r2SCAN gives CsRu(SO4)2 (C2/m) an electron density of states mass of 17 m_e, an effective density of conduction states at 300 K of 1.8e+21 per cm³, a distance to the next conduction band of its spin of 1.18 eV, a hole mass of 7.6 m_e, a hole density of states mass of 7.6 m_e and an effective density of valence states at 300 K of 5.2e+20 per cm³.
r2SCAN+U gives FeCs3O4 (Imm2) an electron density of states mass of 27 m_e, an effective density of conduction states at 300 K of 3.5e+21 per cm³, a distance to the next conduction band of its spin of 0.35 eV, a hole mass of 17 m_e, a hole density of states mass of 15 m_e and an effective density of valence states at 300 K of 1.4e+21 per cm³.